DFT (PBEsol) predicts that LiO2 in Pbca has a unit-cell edge length a of 5.115 angstrom, a length of lattice vector b of 5.988 angstrom, a c of 7.364 angstrom, a theoretical density of 2.293 g/cc, a nearest-neighbor distance averaged over all atoms of 1.553 angstrom and a closest atom–atom distance of 1.337 angstrom. r2SCAN meta-GGA predicts that yttrium incorporated on the lanthanum sublattice (YLa) in rhombohedral La₂Pt₆PdB in R-3m (1 in 8) has a unit-cell edge length a of 5.607 angstrom, a c of 20.55 angstrom, a ⟨d⟩ from the doped site to its 6 NNs of 3.004 angstrom and a relative change in volume per atom of -0.573 %. DFT (PBEsol) gives tetragonal K₂Na₂SeTe in P4mm a unit-cell edge length a of 4.831 angstrom, a c of 7.990 angstrom, a theoretical density of 2.946 g/cc, a nearest-neighbor distance averaged over all atoms of 3.108 angstrom and a mean interatomic distance between potassium and its 9 nearest neighbouring atoms of 3.611 angstrom. r2SCAN meta-GGA gives orthorhombic Hf₃NiGe₂ in Pnma a unit-cell edge length a of 10.63 angstrom, a length of lattice vector b of 3.861 angstrom, a c of 10.31 angstrom, a theoretical density of 11.60 g/cc, a nearest-neighbor distance averaged over all atoms of 2.512 angstrom and a closest atom–atom distance of 2.354 angstrom. r2SCAN meta-GGA gives tetragonal LaRuGe₃ in I4mm a unit-cell edge length a of 4.434 angstrom and a c of 10.15 angstrom. r2SCAN meta-GGA predicts that I substituting for Te in Sc2TeSe in P63/mmc (1 in 8) has a unit-cell edge length a of 3.968 angstrom, a c of 13.31 angstrom, a ⟨d⟩ from the doped site to its 6 NNs of 3.092 angstrom and a relative change in volume per atom of 0.466 %. HSE06 hybrid DFT predicts that tin incorporated on the phosphorus sublattice (SnP) (site 1 of 2) in monoclinic NaP₄N₇ in C2/c (1 in 16) has a unit-cell edge length a of 12.48 angstrom, a length of lattice vector b of 8.621 angstrom, a c of 5.176 angstrom, a ⟨d⟩ from the doped site to its 4 NNs of 1.988 angstrom and a relative change in volume per atom of 2.300 %. r2SCAN meta-GGA gives tetragonal Ti₉ZnIn₂ in P4/mmm a unit-cell edge length a of 4.111 angstrom and a c of 12.28 angstrom. r2SCAN meta-GGA predicts that aluminum incorporated on the zinc sublattice (AlZn) in monoclinic Sr₂ZnNSb in P2₁/m (1 in 8) has a unit-cell edge length a of 7.086 angstrom, a length of lattice vector b of 4.197 angstrom, a c of 8.902 angstrom, a mean shortest interatomic distance from the doping site of 1.813 angstrom and a relative change in volume per atom of 0.226 %. r2SCAN meta-GGA predicts that lutetium incorporated on the calcium sublattice (LuCa) in hexagonal Na₃Ca₃AlSb₄ in P6₃mc (1 in 12) has a unit-cell edge length a of 10.04 angstrom, a c of 7.508 angstrom, a ⟨d⟩ from the doped site to its 14 NNs of 3.525 angstrom and a relative change in volume per atom of -1.085 %. r2SCAN meta-GGA gives rhombohedral Ba₃CaAu in R-3m a unit-cell edge length a of 9.123 angstrom and a c of 11.22 angstrom. rev-vdW-DF2 gives Bi4Se3Te3 in Cm a unit-cell edge length a of 7.434 angstrom, a length of lattice vector b of 4.291 angstrom, a c of 20.08 angstrom, a theoretical density of 7.606 g/cc, a nearest-neighbor distance averaged over all atoms of 3.033 angstrom and a mean interatomic distance between selenium and its 3 nearest neighbouring atoms of 3.033 angstrom. r2SCAN meta-GGA gives lutetium incorporated on the scandium sublattice (LuSc) (12-fold site) in orthorhombic Sc₃Rh in Pnma (1 in 24) a unit-cell edge length a of 6.663 angstrom, a length of lattice vector b of 8.505 angstrom, a c of 6.062 angstrom, a ⟨d⟩ from the doped site to its 2 NNs of 2.715 angstrom and a relative change in volume per atom of 0.632 %. r2SCAN meta-GGA gives niobium incorporated on the tantalum sublattice (NbTa) in rhombohedral TaWMoCo₉ in R3m (1 in 4) a unit-cell edge length a of 5.064 angstrom, a c of 18.38 angstrom, a ⟨d⟩ from the doped site to its 12 NNs of 2.544 angstrom and a relative change in volume per atom of 0.007 %. r2SCAN meta-GGA predicts that tetragonal BaScAs in P4/nmm has a unit-cell edge length a of 4.349 angstrom and a c of 10.75 angstrom. r2SCAN meta-GGA gives Ag substituting for Y in ThSi2-type YSi2 in I41/amd (1 in 18) a unit-cell edge length a of 3.989 angstrom, a c of 14.45 angstrom, a ⟨d⟩ from the doped site to its 12 NNs of 3.054 angstrom and a relative change in volume per atom of -0.132 %. r2SCAN meta-GGA predicts that orthorhombic MgMnHfSe₄ in Imma has a unit-cell edge length a of 7.789 angstrom, a length of lattice vector b of 7.834 angstrom and a c of 11.28 angstrom. r2SCAN meta-GGA gives Au substituting for Pt (next to 3 Pt and 9 Rh) in Rh7Pt5 in C2/m (10% Au) a unit-cell edge length a of 11.62 angstrom, a length of lattice vector b of 3.853 angstrom, a c of 8.664 angstrom, a ⟨d⟩ from the doped site to its 12 NNs of 2.760 angstrom and a relative change in volume per atom of 0.618 %. r2SCAN meta-GGA gives antimony incorporated on the sulfur sublattice (SbS) (site 2 of 2) in orthorhombic YPS in Pnma (1 in 16) a unit-cell edge length a of 5.410 angstrom, a length of lattice vector b of 5.366 angstrom, a c of 16.80 angstrom, a ⟨d⟩ from the doped site to its 5 NNs of 2.959 angstrom and a relative change in volume per atom of 1.542 %. r2SCAN meta-GGA gives tetragonal MgAg₂SnSe₄ in I-4 a unit-cell edge length a of 6.109 angstrom and a c of 11.75 angstrom. r2SCAN meta-GGA predicts that lead incorporated on the tungsten sublattice (PbW) in orthorhombic Ba₂WO₅ in Pnma (1 in 4) has a unit-cell edge length a of 7.588 angstrom, a length of lattice vector b of 5.763 angstrom, a c of 11.58 angstrom and a relative change in volume per atom of 3.093 %. r2SCAN meta-GGA gives tetragonal SrAgIn₂Sn in I4mm a unit-cell edge length a of 4.655 angstrom and a c of 12.48 angstrom. r2SCAN meta-GGA gives orthorhombic SrIrIn₆ in Pmma a unit-cell edge length a of 8.527 angstrom, a length of lattice vector b of 4.374 angstrom and a c of 10.66 angstrom. r2SCAN meta-GGA predicts that Cd substituting for Ga (site 1 of 3) in La4Ga3Sn in Pmm2 (1 in 12) has a unit-cell edge length a of 4.327 angstrom, a length of lattice vector b of 4.684 angstrom, a c of 11.65 angstrom, a ⟨d⟩ from the doped site to its 2 NNs of 2.790 angstrom and a relative change in volume per atom of 0.830 %.